First-principles data

## amorphous In-Ga-Zn-O (In:Ga:Zn = 2:1:2), In atom (bonded to 6 O; 3.94 Å from the defect) at an O vacancy (charge 0; the missing O was bonded to 2 Ga and 1 Zn; nearest metals Ga at 1.4 Å, Ga at 1.7 Å, Zn at 2.0 Å, Zn at 3.0 Å and In at 3.2 Å)
HSE06 on r2SCAN geometries results
remark: such values missed their lab check, which had only other elements; a learned potential made the glass
QCC C_Q for In-115: -170 MHz

## amorphous indium zinc oxide with an atomic In:Zn ratio of 1:1, In atom (bonded to 5 O; 2.61 Å from the defect) at interstitial H (charge -1; as H on metal; nearest metals Zn at 1.6 Å, Zn at 1.8 Å, In at 2.6 Å, In at 2.8 Å and Zn at 3.2 Å)
HSE06 on r2SCAN geometries results
remark: such values missed their lab check, which had only other elements; a learned potential made the glass; usually not the lowest form at this charge; includes a lasting rearrangement of the glass
QCC C_Q for In-115: -199 MHz